GGA-PBEsol predicts that a (0001)-oriented slab of aluminium nitride (about 15 Å thick) has a computed E$_{g}$ (direct) of 3.487 eV.